First-principles data

the aqueous reaction H2O + SiH2(SiH3)2 → SiH2(OH)(SiH3) + SiH4, undissociated molecules at 1 mol/L in pure water, no explicit solvent by PBE0-D3(BJ)/SMD//B3LYP-D4 (remark: checked against only a few measurements) -> Gibbs free energy change for the reaction at 25 °C -51.1 kJ/mol
dissociation of adsorbed CH2NC to adsorbed CH2 and CN on N-terminated ε-TaN(10-11) by r²SCAN+rVV10//rev-vdW-DF2 (remark: the same calculation in rev-vdW-DF2 missed its lab check) -> forward barrier E_a,fwd, referenced to the adsorbed reactant 0.91 eV
splitting of the cyclic adsorbate CH2CH2CHCHCH into adsorbed CpH and one hydrogen adatom on the aluminum-terminated (110) facet of Al3Ti by optB88-vdW//rev-vdW-DF2 (remark: not checked against measurements) -> reaction energy with each species adsorbed separately 0.38 eV
pseudomorphic Rh film on W(100) by r²SCAN+rVV10 -> pseudomorphic strain of the layer relative to its own face-centred cubic (100) plane (positive when stretched) 18.0 %, pseudomorphic biaxial strain against a bcc (100) layer at unchanged atomic volume (positive if stretched) 5.2 %